[HSE06] aluminium nitride, O–O defect pair (O_N–O_N), charge -1, spin 1/2, about C1 symmetry, nucleus: Al with 4 N at 1.87 to 1.90 Å, 3.2 Å from the atom with the most spin (remark: this charge is never the stable one; the isotropic part lacks core polarization): smallest-magnitude principal component of A(²⁷Al) = 26.7 MHz, principal ²⁷Al hyperfine coupling of second-largest magnitude = 26.9 MHz, largest-magnitude principal component of A(²⁷Al) = 31.2 MHz
[HSE06] alpha-aluminum(III) oxide, Ga–Ga defect pair (Ga_Al–Ga_Al), charge -1, spin 1/2, about C1 symmetry, nucleus: Al with 6 O at 1.80 to 1.99 Å, 3.72 Å from the atom with the most spin (remark: this charge is never the stable one; the isotropic part lacks core polarization): smallest-magnitude principal component of A(²⁷Al) = 12.6 MHz, principal ²⁷Al hyperfine coupling of second-largest magnitude = 13.0 MHz, largest-magnitude principal component of A(²⁷Al) = 14.5 MHz